DFT results

We ran DFT (r2SCAN) on VCo6Zn5 (space group Cmmm) and found that its principal EFG component Vzz at the V site is -0.39 ×10²¹ V/m², its EFG asymmetry parameter η at the V site is 0.52, its magnitude of e²qQ/h at the V site is 0.496 MHz and its highest NQR transition frequency for V is 0.103 MHz. We ran hybrid DFT (HSE06) on K2NbBr4Cl2 (space group C2/m) and found that its maximum absolute local magnetic moment on Nb (atomic-sphere integration) is 0.62 μ_B. When nitrosyl fluoride (NOF) (space group P212121) is calculated with r2SCAN+rVV10, the Pugh ratio (K/G) is 1.69, the speed of sound (longitudinal) is 3.13 km s⁻¹, the shear-wave speed cs is 1.80 km s⁻¹, the average speed of sound is 2.00 km s⁻¹, the Debye temperature (ΘD) is 251 K and the lower limit of lattice thermal conductivity is 0.66 W/(m K). We ran DFT (r2SCAN) on Ti4NiZn3 (space group P4/mmm) and found that its max. atomic-sphere spin moment ms is 0.71 μ_B.